Computed values

When a C atom (in CHNiO2; bonded to H, 2 O and Ni) of the adsorbed product of the step O-Ni(C5H5)* + HCOOH → O-Ni(O2CH)* + CpH (earlier: NiCp2 binds at O-H and loses Cp as CpH) on α-cristobalite SiO2(101) with 4.9 single silanols per nm² (coverage 0.61 per nm²) is calculated with HSE06 ΔSCF on r2SCAN+rVV10 geometries (remark: not checked against measurements; the product may have lower forms; less sure, as electrons probably drifted into a level that the hole pulls down), the C 1s binding energy shift vs. gaseous HCOOH (reference C bonded to H and 2 O) is -1.07 eV.

When a C atom (in C4H12N2Ti; bonded to 3 H and N; one of 4 alike) of the adsorbed product of the step Ti(NMe2)3* → Ti(NMe2)2* + NMe2* (earlier: Ti(NMe2)4 dissociates at its bond to NMe2) on pristine Ru(0001) (coverage 0.99 per nm²) is calculated with r2SCAN ΔSCF on r2SCAN+rVV10 geometries (remark: not checked against measurements; the product may have lower forms), the core-level C 1s binding-energy shift (relative to C bonded to 3 H and N in gaseous Ti(NMe2)4, a mean over 8 such atoms, after adding the adsorbate-free surface's work function) is -0.38 eV, the initial-state part of the C 1s shift (relative to C bonded to 3 H and N in gaseous Ti(NMe2)4, a mean over 8 such atoms, after adding the adsorbate-free surface's work function) is 1.89 eV and the final-state (screening) part of the C 1s shift (relative to C bonded to 3 H and N in gaseous Ti(NMe2)4, a mean over 8 such atoms, after adding the adsorbate-free surface's work function) is -2.27 eV.

When a C atom (bonded to H, N and 2 C; one of 2 alike) of intact adsorbed SiH3(NiPr2) on GaN(10-10) (clean surface) (coverage 1.01 per nm²) is calculated with PBEsol ΔSCF on r2SCAN+rVV10 geometries (remark: not checked against measurements; at best metastable, as a reacted form is lower), the core-level C 1s binding-energy shift (relative to C bonded to H, N and 2 C in gaseous SiH3(NiPr2)) is -0.10 eV.

We ran PBEsol ΔSCF on r2SCAN+rVV10 geometries on a C atom (in C2H3O2; bonded to 2 O and C) of reacted acetic acid (split into C2H3O2 (on Y) and H (on O)) on fluorinated bixbyite Y2O3(111), with 3.1 bridging F per nm² (coverage 0.52 per nm²) (remark: not checked against measurements; other products may be lower; less sure, as electrons probably drifted into a level that the hole pulls down) and found that its C 1s core-electron binding energy shift (ΔCEBE) relative to C bound to 2 O and C in an isolated AcOH molecule is -1.78 eV.